DFT results

Q: What does DFT (r2SCAN) give for the (21-31) surface of LaPd5 [P6/mmm]?
A: The surface energy σ is 1.47 J/m2.

Q: What does DFT (r2SCAN) give for PdSi<sub>15</sub>C<sub>16</sub> (20-1) [No. 8] (remark: may be polar)?
A: The surface energy σ is 2.72 J/m2.

Task: estimate the DFT (r2SCAN) result for Sc<sub>2</sub>RuAl<sub>3</sub> (11-20) [No. 194].
Answer: surface energy σ 1.64 J/m2

Q: What does DFT (r2SCAN) give for a (10-11) slab of scandium monotelluride (ScTe) [No. 194]?
A: The surface energy σ is 0.65 J/m2.

Q: What does DFT (r2SCAN) give for MnFe<sub>2</sub>B<sub>4</sub> (112) [No. 71]?
A: The surface energy σ is 1.98 J/m2.

Q: What does DFT (r2SCAN) give for the (011) surface of RbMoO2(AsO4) [Fddd] (remark: perhaps lowered by a distortion)?
A: The surface energy σ is 0.34 J/m2.

Task: estimate the DFT (r2SCAN) result for the (101) surface of VMo4Si3 [I4/mcm].
Answer: surface energy σ 2.55 J/m2

Q: What does DFT (r2SCAN) give for Lu<sub>2</sub>MgNi<sub>9</sub> (01-12) [No. 160]?
A: The surface energy σ is 2.01 J/m2.

Q: What does r²SCAN+rVV10 give for Y<sub>5</sub>ScN<sub>6</sub> (10-1) [No. 12]?
A: The surface energy σ is 1.33 J/m2.

Task: estimate the r²SCAN+rVV10 result for the (210) surface of TiGe [Pnma].
Answer: surface energy σ 1.36 J/m2

Q: What does DFT (r2SCAN) give for Zr<sub>3</sub>NiGe<sub>3</sub> (113) [No. 12] (spin-unpolarized)?
A: The surface energy σ is 1.68 J/m2.

Task: estimate the DFT (r2SCAN) result for the (010) surface of ZrTiIr [Pnma].
Answer: surface energy σ 2.09 J/m2